gas-phase reaction between SiHCl3 and GeH3 yielding SiHCl2 and GeH3Cl by abstraction
functional: CCSD(T)//ωB97X-D3(BJ)
remark: the same calculation in ωB97M-V missed its lab check on activation energies; its basis overbinds saddles with such heavy atoms, so the barrier is probably too low
activation enthalpy at 298 K (from separated reactants, doublet path): 97.5 kJ/mol

low-cristobalite SiO2 (101) facet terminated by single silanols at 4.9/nm², Ga atom (in C4H10GaO3; bonded to 2 C, and to O of the surface) of the adsorbed product of the step O-GaEt2* + O3 → O-GaEt(CH2CH2-OOOH)* (earlier: GaEt3 binds at O-H and loses Et as C2H6), at a coverage of 0.61/nm²
functional: r2SCAN ΔSCF on r2SCAN+rVV10 geometries
remark: not checked against measurements; the product may have lower forms
core-level Ga 2p3/2 binding-energy shift (relative to Ga bonded to 3 C in gaseous GaEt3): 0.14 eV
initial-state part of the Ga 2p3/2 shift (relative to Ga bonded to 3 C in gaseous GaEt3): 0.58 eV
final-state (screening) part of the Ga 2p3/2 shift (relative to Ga bonded to 3 C in gaseous GaEt3): -0.44 eV

rutile GeO2 in P42/mnm, Co on Ge's site, net spin 0 μB at charge -1 and 1 μB at charge -2, in a metastable form at charge -2
functional: HSE06 + one-dimensional multiphonon theory
remark: a lower electronic state was found; a real capture probably passes through an excited state; such values missed their lab check badly, and real capture can be far faster
direct multiphonon capture cross-section at 300 K (electron capture at charge -1): 9.4e-21 cm²
direct multiphonon capture cross-section at 150 K (electron capture at charge -1): 2.3e-22 cm²
direct multiphonon capture cross-section at 450 K (electron capture at charge -1): 1.1e-19 cm²
direct multiphonon capture coefficient at 300 K (electron capture at charge -1): 2.1e-13 cm³/s
activation energy of the capture cross-section near 300 K (electron capture at charge -1): 0.16 eV

H interstitial in 3:1:2 (In:Hf:Zn) amorphous In-Hf-Zn oxide, 145-atom supercell, sample 3, E_F at the CBM, referenced to ½H2
functional: HSE
remark: a learned potential made the glass; not checked against measurements
formation energy at the most stable site (charge +1): -0.94 eV
formation energy at the most stable site (charge -1, counting only the hydride at -1): 0.41 eV

a Si dangling bond (backed by three C) near the interface of Al2O3 on 4H-SiC(0001), 0.8 Å into the 4H-SiC from interface 1, the Si face, (0001), of 4H-SiC against Al2O3, total charge 0, reaction: Si• + HCl → Si-Cl + H
functional: r²SCAN
remark: one path at one site in one model; the start was held apart, and is no minimum; not checked against measurements
energy of the initial state relative to the neutral dangling bond alone and HCl in the gas: 0.96 eV

c-BN, chromium atom occupying a boron lattice site (CrB), charge -2, spin 5/2, about Td symmetry, nucleus: Cr with 4 N at 1.88 Å, part of the defect and with the most spin
functional: PBEsol on HSE06 geometries
remark: transition-metal guests' couplings missed their lab check; the orbital term is left out, and may be large
isotropic ⁵³Cr hyperfine coupling a: 11.9 MHz
axial ⁵³Cr hyperfine coupling b (A∥ = a + 2b): 0.00 MHz

a-In-Zn-O (cation ratio In:Zn = 2:1), In atom (bonded to 5 O and 1 H; to 6 O without the defect; 2.05 Å from the defect) at an O vacancy holding one H (charge -1; as H on metal; the missing O was bonded to 4 In; nearest metals In at 2.0 Å, In at 2.2 Å, In at 2.3 Å, In at 2.6 Å and Zn at 3.5 Å)
functional: LAK on r2SCAN geometries
remark: such values missed their lab check, which had only other elements; a learned potential made the glass; it may ionize in a larger cell; metals trap two of the electrons, and in HSE06 such forms are almost never as stable as charge +1
quadrupole coupling C_Q of ¹¹⁵In: -102 MHz

amorphous 3:2:1 indium-gallium-zinc oxide, O atom (bonded to 2 In, 1 Ga and 1 Zn; 2.58 Å from the defect) at an O vacancy holding one H (charge -1; as H on metal; the missing O was bonded to 1 In, 2 Ga and 1 Zn; nearest metals Ga at 1.8 Å, In at 1.9 Å, Ga at 2.3 Å, Zn at 2.3 Å and Ga at 3.5 Å)
functional: r²SCAN
remark: such values missed their lab check; a learned potential made the glass; metals trap two of the electrons, and in HSE06 such forms are almost never as stable as charge +1
quadrupole coupling C_Q of ¹⁷O: -2.05 MHz
field-gradient asymmetry η: 0.77

gas-phase oxidative addition MoHCp(CO)2 + CH3CH2I → MoH(C2H5)CpI(CO)2
functional: ωB97X-D3(BJ)
Hirshfeld charge on the Mo in the product: 0.38 e

pristine (0001) facet of α-phase Al2O3, surface Al atom (bonded to 4 O, and to Cl of the adsorbate; 0.8 Å above the adsorbate-free surface's top heavy atom) beside reacted WOCl4 (split into Cl2OW (on Al and O) and 2 × Cl (on Al)), at a coverage of 0.73/nm²
functional: HSE06 ΔSCF on r2SCAN+rVV10 geometries
remark: its lab check passed, but had no case like this; other products may be lower
core-level Al 2p3/2 binding-energy shift (relative to the substrate's own line): 0.13 eV

monoclinic ZrO2 in P21/c, F on O's site next to Mg on Zr's site, charge 0, spin 1/2, on the O site with 3 Zr at a mean 2.09 Å, about C1 symmetry, nucleus: F with 1 Mg at 2.06 Å and 2 Zr at 2.16 to 2.26 Å, part of the defect, 2.74 Å from the atom with the most spin
functional: PBEsol on HSE06 geometries
remark: this charge is never the stable one; in a test radical the isotropic part was over 25% off the all-electron value
isotropic ¹⁹F hyperfine coupling a: 1.84 MHz
axial ¹⁹F hyperfine coupling b (A∥ = a + 2b): 7.04 MHz

interstitial H near the SiO2/Si(111) interface, 3.4 Å inside a-SiO2 from interface 1, coordinated by 1 O (q = +1) or 1 Si (q = -1)
functional: r²SCAN
remark: one site in one model; one charge is only metastable; includes a wider rearrangement of the stack; its rebonding leaves an atom further out short of a bond; the same calculation in HSE06 missed its lab check
transition level above valence band of Si (+1/-1): 0.77 eV

polar orthorhombic (Pca21) ZrO2 with La on 6.25% of the cation sites and Ta on 6.25% of the cation sites, (001) film at -2% biaxial strain, one quasi-random Zr28La2Ta2O64 cell, uniform polarization reversal through the tetragonal structure
functional: r²SCAN
remark: not checked against measurements
switching barrier: 29.0 meV per formula unit
energy of the reversed state relative to the start, with the dopants left in place: -7.1 meV per formula unit
spontaneous polarization (half the charge switched along c): 55.5 μC/cm²

H_i at the Σ5 (310)[001] STGB in fcc Cu, one H per 0.20 nm² of grain boundary, 0 K tensile test along the boundary normal without Poisson contraction, 40-site bicrystal, smallest width 3.6 Å, boundary separation 12 Å, strain referenced to the pristine bicrystal length, tensile positive
functional: GGA-PBEsol
normal stress (at 0% strain): -1.4 GPa
normal stress (at 3% strain): 4.3 GPa
normal stress (at 6% strain): 8.4 GPa
normal stress (at 9% strain): 12.2 GPa
normal stress (at 12% strain): 15.3 GPa
normal stress (at 15% strain): 17.2 GPa

bare GaN(10-10), O atom (in C3H7O; bonded to C, and to Ga of the surface) of reacted iPrOH (split into C3H7O (on Ga) and H (on N)), coverage 1.01 per nm²
functional: PBEsol ΔSCF on r2SCAN+rVV10 geometries
remark: not checked against measurements; other products may be lower
core-level O 1s binding-energy shift (relative to O bonded to H and C in gaseous iPrOH): -3.13 eV

rutile SnO2 in P42/mnm, In on Sn's site next to interstitial H, charge +1, spin 1/2, about C1 symmetry, nucleus: Sn with 6 O at 2.01 to 2.18 Å, 2.18 Å from the atom with the most spin
functional: HSE
remark: the isotropic part lacks core polarization
isotropic ¹¹⁹Sn hyperfine coupling a: 107 MHz
axial ¹¹⁹Sn hyperfine coupling b (A∥ = a + 2b): 5.60 MHz

breakdown of CH3C already adsorbed on Al-terminated NiAl(100) into CH3* and adsorbed C
functional: harmonic transition-state theory on rev-vdW-DF2
remark: this method missed its lab check on barriers
log10 of the forward rate constant in s⁻¹ (200 °C): -1.9
log10 of the forward rate constant in s⁻¹ (300 °C): 0.7
log10 of the forward rate constant in s⁻¹ (400 °C): 2.5
log10 of the backward rate constant in s⁻¹ (300 °C, per site at unit coverages): -5.3

gaseous TaCl4(Me-amd), name: tetrachloro(N,N'-dimethylacetamidinato)tantalum
functional: ωB97X-D3(BJ)
Hirshfeld charge on the Ta atom: 0.61 e
least positive Hirshfeld charge on one Cl atom: -0.21 e
most positive Hirshfeld charge on one Cl atom: -0.16 e
Hirshfeld charge on the N,N'-dimethylacetamidinato ligand: 0.13 e

fluorinated monoclinic HfO2(-111), with 18.3 F per nm², reaction HfCl2* + 2 F* → Hf vacancy + HfF2Cl2(g) at a top Hf atom (originally bonded to 6 F; already out on the surface, 6.3 Å from its lattice site), in a rebuilt form of the surface, 1.31 nm² cell
functional: RPBE//r2SCAN+rVV10
remark: not checked against measurements; the surface has many rebuilt forms, and lower ones may exist; the surface is metastable, as it has a lower form
desorption energy of the etch product: 0.71 eV

cubic InP in F-43m, gallium atom occupying a phosphorus lattice site (GaP), charge 0, spin 1, about C3v symmetry, nucleus: In with 3 P at 2.54 to 2.57 Å and 1 Ga at 2.69 Å, 2.69 Å from the atom with the most spin, mean of 3 alike
functional: DD-PBE0 on HSE06 geometries
remark: the ground state is unsure
net spin on the atom (in its Voronoi cell): 0.170 electrons

wurtzite ZnO in P63mc, Cu on Zn's site next to Ga on Zn's site, charge +1, spin 1/2, about C1 symmetry, nucleus: O with 1 Ga at 1.84 Å, 2 Zn at 2.01 Å and 1 Cu at 2.20 Å, 2.2 Å from the atom with the most spin
functional: HSE
principal ¹⁷O hyperfine value (smallest in size): 1.08 MHz
principal ¹⁷O hyperfine value (middle in size): 1.78 MHz
principal ¹⁷O hyperfine value (largest in size): 3.10 MHz
core-polarization part of the isotropic ¹⁷O hyperfine coupling: 0.16 MHz

amorphous 3:1:1 indium-gallium-zinc oxide, O atom (bonded to 3 In and 1 Zn; 3.87 Å from the defect) at interstitial H (charge +1; as a hydroxyl; nearest metals In at 2.6 Å, In at 2.6 Å, In at 2.6 Å, Ga at 2.7 Å and In at 2.8 Å)
functional: r²SCAN
remark: not checked against measurements; a learned potential made the glass; includes a lasting rearrangement of the glass; without the cell's charged background, about 0.2 eV higher per unit of positive charge; with the core hole its sign may differ
initial-state O 1s binding-energy shift (relative to its element's mean in the defect-free film): 0.40 eV
initial-state O 1s binding-energy shift (relative to the same atom without the defect): 0.31 eV

unsupported (111) nanosheet comprising 6 cationic layers of orthorhombic Pca21-ZrO2, polar axis c, with 1 × (OH⁻ added on the positive face and H⁺ added on the negative face), doped with 1 Ge for Zr per 46 Å² cell, dopants in the outermost cation layer at the polarization's negative face
functional: LDA on r2SCAN+rVV10 geometries
remark: the same calculation in r2SCAN+rVV10 missed its lab check; includes a lasting rearrangement of the host
segregation energy from the film's middle (negative if favorable): -0.484 eV per Ge

H migration (outward) at ScSi(010) (Sc termination), axes c < a < b, weakest-bound atom of a 10.3 H atoms/nm² adlayer (6 per cell), others kept on the surface, from its most stable site 2.15–4.3 Å deep to its most stable site within 2.15 Å below the surface
functional: r2SCAN+rVV10 on rescaled rev-vdW-DF2 geometries
remark: not checked against measurements
overall barrier (without zero-point energy): 0.91 eV

gaseous CoCl(tmeda), name: chloro(tetramethylethylenediamine)cobalt
functional: G0W0@ωB97X-D3(BJ)//ωB97X-D3(BJ)
remark: not checked against measurements
binding energy of occupied level 37 (counted from the highest, with levels of like energy grouped): 29.8 eV

bare monoclinic HfO2(-111), C atom (bonded to 2 H and 2 C) of intact adsorbed EtCOOH, coverage 0.76 per nm²
functional: r2SCAN ΔSCF on r2SCAN+rVV10 geometries
remark: not checked against measurements; at best metastable, as a reacted form is lower; a bond of the surface opens
core-level C 1s binding-energy shift (relative to C bonded to 2 H and 2 C in gaseous EtCOOH): -1.38 eV
initial-state part of the C 1s shift (relative to C bonded to 2 H and 2 C in gaseous EtCOOH): -0.18 eV
final-state (screening) part of the C 1s shift (relative to C bonded to 2 H and 2 C in gaseous EtCOOH): -1.20 eV

tantalum carbide (Ta2C) in P-3m1, K solute, Δμ_i ≤ 0 and vacancy E_f ≥ 0 as the only bounds on the rich limits, no limits from other compounds
functional: PBEsol on r2SCAN geometries
remark: the same calculation in r2SCAN missed its lab check
equilibrium activation energy of diffusion by Ta vacancies, from its most stable site (Ta-rich): 7.75 eV
equilibrium activation energy of diffusion by Ta vacancies, from its most stable site (C-rich): 6.75 eV

La on Si's site near the interface of SiO2 on Si0.75Ge0.25(001) strained to Si, 1.7 Å into the amorphous SiO2 from interface 1, at a site bonded to 4 O
functional: r²SCAN
remark: one site in one model; shallow levels aren't counted
stable charge across the gap of Si0.75Ge0.25: -1 e

Ir(MeCp)(chd) adsorbed on Ir(211) precovered with 7.7 CO per nm², 1.82 nm² cell, chd: 1,3-cyclohexadiene
functional: RPBE//rev-vdW-DF2
remark: the same calculation in rev-vdW-DF2 missed its lab check on clean surfaces; an adsorbate's ring lies on the surface, and has nearly left its metal; an adsorbed state may be short-lived
change in adsorption energy from the clean surface (positive if weaker): 5.47 eV

H2S-covered zinc-blende ZnS(110) (one molecule per topmost Zn, degree of dissociation into SH and H equal to 1/3), band of the S-H stretch of weakly hydrogen-bonded SH2 bonded to Zn (the lower in wavenumber of 2 such; one mode per cell) at the reacting site before the step S-H* + HfCl4 → S-HfCl3* + HCl, slab model with a cell area of 1.2 nm²
functional: rev-vdW-DF2
remark: not checked against measurements
infrared intensity (per cell, field normal to the surface): 27 km/mol

amorphous phase of As2Se3, reaction As-Se + NH3 → As-NH2 + H-Se of one molecule with one As-Se bond, site selected as typical, As–Se distance 2.42 Å, first shell of 3 Se for the attacked As and 2 As for the leaving Se, As–Se–As = 100°
functional: r2SCAN on r2SCAN+rVV10 geometries
remark: the same calculation in r2SCAN+rVV10 missed its lab check on reaction energies; a learned potential made the glass
reaction energy (from the free gas and the empty glass, negative if favourable): 1.50 eV

clean aluminum (111) surface, ordered monolayer of the alcohol C4H10O (R-OH → RO* + ½ H2, R = butyl), 4.84 × 10¹⁴ molecules/cm², 1 per cell
functional: rev-vdW-DF2
remark: this kind of calculation missed its lab check
monolayer thickness (from the uncoated surface's top atom to the molecules', not counting H): 6.0 Å